{"formula": "MgCdGa2Al2O8", "sg": "Imm2", "case": "uniaxial strain ε = -2% along [100]", "xc": "MS2", "reciprocal of the direction-averaged inverse hole effective mass [m_0]": 1.392}
{"formula": "RbLiCu2Te2", "sg": "P-3m1", "xc": "PBE", "reciprocal of the direction-averaged inverse hole effective mass [m_0]": 0.235}
{"formula": "ZrSiO4", "sg": "Pmc21", "xc": "PBEsol", "reciprocal of the direction-averaged inverse hole effective mass [m_0]": 3.261}
{"formula": "anatase-type SnO2", "sg": "I41/amd", "xc": "revPBE+D3(BJ)", "remark": "doubtful", "reciprocal of the direction-averaged inverse hole effective mass [m_0]": 3.192}
{"formula": "Sn3Se4S2", "case": "two-dimensional crystal, uniaxial ΔL/L0 = -2% along the in-plane direction orthogonal to a shortest lattice vector", "xc": "r2SCAN", "reciprocal of the direction-averaged inverse hole effective mass [m_0]": 0.398, "strain energy Es [meV/atom]": 3.721, "uniaxial membrane stress (negative in compression) [N/m]": -1.457}
{"formula": "MgB2ZrO6", "sg": "R-3", "case": "-0.75% biaxial strain in the (0001) plane", "xc": "PBEsol", "reciprocal of the direction-averaged inverse hole effective mass [m_0]": 2.268, "strain energy Es [meV/atom]": 1.299, "mean in-plane stress σ∥ (positive = tensile) [GPa]": -2.526}
{"formula": "CsCdF2I", "sg": "Pmmm", "case": "biaxially strained by +1% in the (001) plane", "xc": "PBEsol", "reciprocal of the direction-averaged inverse hole effective mass [m_0]": 0.733}
{"formula": "HfSiO4", "sg": "P-3m1", "xc": "PBEsol", "reciprocal of the direction-averaged inverse hole effective mass [m_0]": 1.340}
{"formula": "Ag2LiCl2Br", "sg": "P3m1", "case": "biaxially strained by +1.5% in the (0001) plane", "xc": "PBE", "remark": "doubtful", "reciprocal of the direction-averaged inverse hole effective mass [m_0]": 0.899}
{"formula": "HgZnSn2O6", "sg": "R3", "xc": "PBE", "remark": "doubtful", "reciprocal of the direction-averaged inverse hole effective mass [m_0]": 2.809}
{"formula": "Na2SiO3", "sg": "Cmc21", "case": "biaxially strained by +2.4% in the (010) plane", "xc": "GLLB-SC", "remark": "doubtful", "reciprocal of the direction-averaged inverse hole effective mass [m_0]": 4.192}
{"formula": "Lu2Ge2O5", "sg": "P-3m1", "case": "P = 8 GPa", "xc": "PBE", "reciprocal of the direction-averaged inverse hole effective mass [m_0]": 1.466}
{"formula": "LiLaTi2O6", "sg": "I-42m", "case": "at 6 GPa", "xc": "r2SCAN", "remark": "doubtful", "reciprocal of the direction-averaged inverse hole effective mass [m_0]": 2.489}
{"formula": "Ba2CaHf3O9", "sg": "Amm2", "case": "uniaxial strain ε = +2.4% along [100]", "xc": "PBE", "remark": "doubtful", "reciprocal of the direction-averaged inverse hole effective mass [m_0]": 1.335}
{"formula": "LaTaO4", "sg": "Cmc21", "xc": "PBE", "remark": "doubtful", "reciprocal of the direction-averaged inverse hole effective mass [m_0]": 1.401}
{"formula": "Zr4HfO10", "sg": "Immm", "case": "P = 3 GPa", "xc": "PBEsol", "remark": "doubtful", "reciprocal of the direction-averaged inverse hole effective mass [m_0]": 0.701}